Simulation summary

Task: estimate the r2SCAN result for Na3KC4N4 in Pm.
Answer: electron band mass 1.81 m_0

Q: What does PBEsol give for Lu4S4TeSe in C2/m?
A: The electron band mass is 0.33 m_0.

Q: What does r²SCAN+SOC give for PtPdK4H4 in Cmmm?
A: The electron band mass is 0.36 m_0.

Q: What does TASK give for TlAgSe2O8 in C2/m?
A: The electron band mass is 0.53 m_0.

Q: What does GLLB-SC give for SrSbH in R3m?
A: The electron band mass is 0.38 m_0.

Task: estimate the LDA result for SnGe3SeS2Te in Pm.
Answer: electron band mass 1.39 m_0

Q: What does r2SCAN give for LiTiNO in Pmmn (remark: doubtful)?
A: The electron band mass is 0.91 m_0.

Task: estimate the LDA result for Mg4Hg2Te3S3 in P1.
Answer: electron band mass 0.14 m_0